Calculated properties

- Zr2N (P42/mnm), (100) surface, 8.1 Å film: DFT-PBE D(E) averaged from about 0.2 eV below to about 0.2 eV above EF 1.011 states/eV per atom
- Ti₂HfCN₂(101̄0) slab (P3̄m1), film 8.0 angstroms in thickness: DFT-r2SCAN D(E) averaged from about 0.2 eV below to about 0.2 eV above EF 0.376 states/eV per atom
- RuCoAl intermetallic (Cmcm): DFT-PBEsol D(E) averaged from about 0.2 eV below to about 0.2 eV above EF 0.932 states/eV per atom, electron spin polarization in an energy window around EF -16.13 %, max. atomic spin moment ms 1.529 μ_B
- PdCo₂ intermetallic (P6₃/mmc), (101̄0) face, film 14.5 angstroms in thickness: DFT-PBE D(E) averaged from about 0.2 eV below to about 0.2 eV above EF 1.306 states/eV per atom, electron spin polarization in an energy window around EF -76.28 %, max. atomic spin moment ms 2.032 μ_B
- titanium palladium germanide TiPdGe (P6̄2m), (101̄0) face, film 7.6 angstroms in thickness: optB88-vdW D(E) averaged from about 0.2 eV below to about 0.2 eV above EF 0.814 states/eV per atom
- L10 NiPt (P4/mmm), (101) surface, 17.4 Å film: revPBE D(E) averaged from about 0.2 eV below to about 0.2 eV above EF 1.487 states/eV per atom, electron spin polarization in an energy window around EF -59.51 %, max. atomic spin moment ms 0.825 μ_B
- Co₃Cu intermetallic (Pm3̄m), (111) face, film 4.1 angstroms in thickness: PW91 D(E) averaged from about 0.2 eV below to about 0.2 eV above EF 0.887 states/eV per atom, max. atomic spin moment ms 1.841 μ_B
- strontium copper oxide Sr₂CuO₄, (001) thin film, thickness: approx. 12 Å, indexing: ordered cell: DFT (LDA) (remark: doubtful) D(E) averaged from about 0.2 eV below to about 0.2 eV above EF 0.627 states/eV per atom
- FeCo₂Ni intermetallic (P4/mmm): vdW-DF-cx D(E) averaged from about 0.2 eV below to about 0.2 eV above EF 1.155 states/eV per atom, ⟨vF⟩ 2.802 10⁵ m/s, electron spin polarization in an energy window around EF -63.02 %, max. atomic spin moment ms 2.361 μ_B
- NbW2 (I4/mmm), (001) surface, 9.7 Å film: DFT-PBE D(E) averaged from about 0.2 eV below to about 0.2 eV above EF 1.605 states/eV per atom
- FeCo2Ni4 (R-3m), (11-20) surface, 4.9 Å film: DFT-PBEsol D(E) averaged from about 0.2 eV below to about 0.2 eV above EF 1.290 states/eV per atom, electron spin polarization in an energy window around EF -73.48 %, max. atomic spin moment ms 2.915 μ_B
- Co₂Ni₂Cu intermetallic, (001) thin film, thickness t ≈ 12 Å (ordered-cell indices), Pt substitution at the outermost Co sites: DFT-PBE D(E) averaged from about 0.2 eV below to about 0.2 eV above EF 1.340 states/eV per atom, electron spin polarization in an energy window around EF -52.27 %, max. atomic spin moment ms 1.664 μ_B
- alpha-MoB₂(112̄0) slab, film 13.6 angstroms in thickness: r²SCAN+rVV10 D(E) averaged from about 0.2 eV below to about 0.2 eV above EF 0.498 states/eV per atom
- Cu, (111) thin film, ~10 Å thick, outermost Cu replaced by Au: PW91 D(E) averaged from about 0.2 eV below to about 0.2 eV above EF 0.288 states/eV per atom
- NbMoN2 (P-6m2), (11-20) surface, 4.4 Å film: DFT-PBEsol D(E) averaged from about 0.2 eV below to about 0.2 eV above EF 0.681 states/eV per atom
- Ag(311) slab, film 12.5 angstroms in thickness: BLYP D(E) averaged from about 0.2 eV below to about 0.2 eV above EF 0.265 states/eV per atom
- hexagonal Ni₃N: DFT-PBEsol D(E) averaged from about 0.2 eV below to about 0.2 eV above EF 0.610 states/eV per atom
- B19 WIr (Pmma), (001) surface, 4.9 Å film: DFT-r2SCAN D(E) averaged from about 0.2 eV below to about 0.2 eV above EF 0.917 states/eV per atom
- indium gallium antimonide InGaSb₂ (Cm), (010) face, film 8.6 angstroms in thickness: DFT-PBEsol (remark: doubtful) D(E) averaged from about 0.2 eV below to about 0.2 eV above EF 0.344 states/eV per atom
- rock-salt ScS (Fm-3m), (110) surface, 9.1 Å film: DFT (LDA) D(E) averaged from about 0.2 eV below to about 0.2 eV above EF 0.763 states/eV per atom
- Hf₂CSi(100) slab (Imm2), film 7.7 angstroms in thickness: DFT-r2SCAN D(E) averaged from about 0.2 eV below to about 0.2 eV above EF 0.698 states/eV per atom
- 3R-TaS₂, two-dimensional (2D) nanosheet, N = 2 layers: rSCAN D(E) averaged from about 0.2 eV below to about 0.2 eV above EF 0.716 states/eV per atom
- RhNiAl₂ intermetallic (P4/mmm), (110) face, film 6.3 angstroms in thickness: revPBE D(E) averaged from about 0.2 eV below to about 0.2 eV above EF 0.495 states/eV per atom
- TiMoP2 (Imm2), (010) surface, 8.3 Å film: DFT-PBE D(E) averaged from about 0.2 eV below to about 0.2 eV above EF 0.680 states/eV per atom